DFT results

Sr on Bi's site in BiSbTe3 (P2/m) (an ordered alloy, in the growth that favours it most, with chemical potentials relative to the elements of -4.04 eV for Sr and -0.67 eV for Bi) was studied in r2SCAN+rVV10 with HSE06 band edges + a hydrogenic model with r2SCAN's band mass (remark: an unsure finite-size correction; not checked against measurements), where its charge-state 0 formation energy (E_F at the VB maximum) equals 0.72 eV.
Within r2SCAN with HSE06 band edges, Ir on Be's site in wurtzite BeO (P63mc) (in the growth that favours it most, with chemical potentials relative to the elements of 0 eV for Ir and -4.52 eV for Be) (remark: not converged with the cell's size; an unsure finite-size correction; not checked against measurements) is found to have a charge-state +3 formation energy (E_F at the VB maximum) of -0.67 eV, a charge-state +2 formation energy (E_F at the VB maximum) of 0.39 eV, a charge-state -3 formation energy (E_F at the VB maximum) of 26.53 eV and a charge-state -4 formation energy (E_F at the VB maximum) of 35.53 eV.
A Bi dopant on a Mg site (Bi(Mg)) in ordered Mg0.25Zn0.75Se (P-43m) (an ordered alloy, in the growth that favours it most, with chemical potentials relative to the elements of 0 eV for Bi and -2.23 eV for Mg) was studied in r2SCAN with HSE06 band edges (remark: not checked against measurements), where its charge-state +1 formation energy (E_F at the VB maximum) equals -0.26 eV, its charge-state -1 formation energy (E_F at the VB maximum) equals 4.69 eV, its charge-state -2 formation energy (E_F at the VB maximum) equals 8.00 eV and its defect formation energy at mid-gap equals 1.06 eV.
La on In's site in InAl3P4 (P-43m) (an ordered alloy, in the growth that favours it most, with chemical potentials relative to the elements of -2.87 eV for La and 0 eV for In) was studied in r2SCAN with HSE06 band edges (remark: not checked against measurements), where its charge-state +1 formation energy (E_F at the VB maximum) equals 2.44 eV, its charge-state 0 formation energy (E_F at the VB maximum) equals 2.64 eV and its defect formation energy at mid-gap equals 2.64 eV.
Within r2SCAN with HSE06 band edges, interstitial Pd in tetragonal BaTiO3 (P4mm) (in the growth that favours it most, with chemical potentials relative to the elements of 0 eV for Pd) (remark: the perfect host is probably unstable at 0 K; a lower state may be missing; not checked against measurements) is found to have a charge-state +3 formation energy (E_F at the VB maximum) of -0.77 eV, a charge-state +2 formation energy (E_F at the VB maximum) of -0.35 eV and a defect formation energy at mid-gap of 2.95 eV.
A Pt dopant on an Al site (Pt(Al)) in ordered AlSb0.75As0.25 (P-43m) (an ordered alloy, in the growth that favours it most, with chemical potentials relative to the elements of -1.91 eV for Pt and -0.48 eV for Al) was studied in r2SCAN+rVV10 with HSE06 band edges (remark: not checked against measurements), where its charge-state +1 formation energy (E_F at the VB maximum) equals 2.66 eV, its charge-state 0 formation energy (E_F at the VB maximum) equals 3.12 eV, its charge-state -1 formation energy (E_F at the VB maximum) equals 3.95 eV, its charge-state -2 formation energy (E_F at the VB maximum) equals 5.44 eV, its charge-state -3 formation energy (E_F at the VB maximum) equals 7.33 eV and its defect formation energy at mid-gap equals 3.12 eV.
Co at an interstitial site (Co(i)) in ordered Hf0.5Zr0.5O2 (P-1) (an ordered alloy, in the growth that favours it most, with chemical potentials relative to the elements of 0 eV for Co) was studied in r2SCAN with HSE06 band edges (remark: a lower state may be missing; not checked against measurements), where its charge-state +3 formation energy (E_F at the VB maximum) equals -4.98 eV, its charge-state +2 formation energy (E_F at the VB maximum) equals -3.64 eV, its charge-state +1 formation energy (E_F at the VB maximum) equals -0.61 eV, its charge-state 0 formation energy (E_F at the VB maximum) equals 3.49 eV, its charge-state -1 formation energy (E_F at the VB maximum) equals 7.93 eV and its defect formation energy at mid-gap equals 1.74 eV.
Within r2SCAN+rVV10 with HSE06 band edges, B on S's site in 1T-HfS2 (P-3m1) (in the growth that favours it most, with chemical potentials relative to the elements of -0.16 eV for B and -1.23 eV for S) (remark: not checked against measurements) is found to have a charge-state +3 formation energy (E_F at the VB maximum) of 1.17 eV, a charge-state +2 formation energy (E_F at the VB maximum) of 2.33 eV, a charge-state +1 formation energy (E_F at the VB maximum) of 3.33 eV, a charge-state -1 formation energy (E_F at the VB maximum) of 6.45 eV, a charge-state -2 formation energy (E_F at the VB maximum) of 7.96 eV and a charge-state -3 formation energy (E_F at the VB maximum) of 9.70 eV.
Within r2SCAN with HSE06 band edges, Pd at an interstitial site (Pd(i)) in luzonite Ga0.75Al0.25As (an ordered alloy, in the growth that favours it most, with chemical potentials relative to the elements of -0.75 eV for Pd) (remark: a lower state may be missing; the defect may not keep this charge in a larger cell; not checked against measurements) is found to have a charge-state +2 formation energy (E_F at the VB maximum) of 2.17 eV and a charge-state -1 formation energy (E_F at the VB maximum) of 4.26 eV.
K on Ga's site in GaAlSb2 (P-4m2) (an ordered alloy, in the growth that favours it most, with chemical potentials relative to the elements of -1.19 eV for K and -0.34 eV for Ga) was studied in r2SCAN+rVV10 with HSE06 band edges (remark: not converged with the cell's size; not checked against measurements), where its charge-state 0 formation energy (E_F at the VB maximum) equals 3.12 eV, its charge-state -1 formation energy (E_F at the VB maximum) equals 3.81 eV, its charge-state -2 formation energy (E_F at the VB maximum) equals 4.24 eV and its defect formation energy at mid-gap equals 3.12 eV.
Within r2SCAN with HSE06 band edges, a Bi dopant on a Mg site (Bi(Mg)) in magnesium aluminate spinel (Fd-3m) (in the growth that favours it most, with chemical potentials relative to the elements of 0 eV for Bi and -3.96 eV for Mg) (remark: not checked against measurements) is found to have a charge-state +2 formation energy (E_F at the VB maximum) of -2.56 eV, a charge-state +1 formation energy (E_F at the VB maximum) of -0.91 eV, a charge-state 0 formation energy (E_F at the VB maximum) of 4.98 eV, a charge-state -1 formation energy (E_F at the VB maximum) of 11.62 eV and a defect formation energy at mid-gap of 2.68 eV.
An Ag dopant on an Al site (Ag(Al)) in Al7BN8 (Cm) (an ordered alloy, on the 4b site with 4 N neighbours at a mean 1.90 Å, with the pure elements as reservoirs) was studied in DFT-HSE06 (remark: not checked against measurements), where its charge-state -2 formation energy (E_F at the VB maximum) equals 11.87 eV.